Computed values

Ca$_{3}$Ag$_{4}$Al$_{7}$ (P-1, No. 2) by GGA-PBEsol => D(E) averaged from about 0.4 eV below to about 0.4 eV above E$_{F}$ 0.389 states/eV per atom
Pd$_{3}$Se (Cmcm, No. 63) by HISS => calculated band gap 0.00 eV
RhAsTe, (001) slab, about 12 Å thick, with P for the outermost As by HISS => conduction band minimum below the vacuum level 4.62 eV
manganese aluminum (P4/mmm, No. 123), (101) face, 8.5 Å film by r²SCAN => net magnetic moment μ 1.44 μB per atom
Ca$_{2}$Cd$_{2}$P$_{3}$ (C2/m, No. 12) by GGA-PBEsol => volume 21.6 A^3/atom
Pt2CuIn4 (R-3m), (10-11) surface, 7.4 Å film by r2SCAN+SOC => D(E) averaged from about 0.2 eV below to about 0.2 eV above E$_{F}$ 0.414 states/eV per atom
In$_{2}$B$_{2}$As$_{3}$Sb (Cm, No. 8), (010) face, 5.6 Å film by HSE (remark: doubtful) => calculated direct gap E$_{g}$,dir 0.494 eV
Ir$_{2}$Sn$_{3}$ (C2/c, No. 15), (100) face, 9.9 Å film by r2SCAN+SOC => D(E) averaged from about 0.2 eV below to about 0.2 eV above E$_{F}$ 0.430 states/eV per atom
Sc$_{3}$GaO (P6$_{3}$/mmc, No. 194), (10-10) face, 21.0 Å film by HSEsol => workfunction 4.00 eV
2H-tantalum(IV) selenide, N substituting for Se (NSe), 1 in 16 by rVV10 => D(E) averaged from about 0.4 eV below to about 0.4 eV above E$_{F}$ 0.648 states/eV per atom
Ti$_{2}$Te (I4/mmm, No. 139) by r²SCAN => cell parameter a 3.536 Å, c 8.753 Å
CaInAs (P4/nmm, No. 129) by OFR2 => D(E) averaged from about 0.2 eV below to about 0.2 eV above E$_{F}$ 0.298 states/eV per atom